DFT results

Compound  Space group  System  Theory  Result
Ba8Fe3GaS16  Pm, no. 6  neutral sulfur vacancy defect  r2SCAN+rVV10  net magnetic moment of the vacancy supercell relative to the pristine supercell -0.87 Bohr magnetons
ordered Ni3Cd0.5Zn0.5B2(10-10) surface  P6422, no. 181  -  r2SCAN  Ead of H using r²SCAN -0.88 eV; CH3 adsorption energy using the regularized-restored SCAN (r²SCAN) functional -0.36 eV; r²SCAN adsorption energy difference ΔE_H − ΔE_CH3 -0.52 eV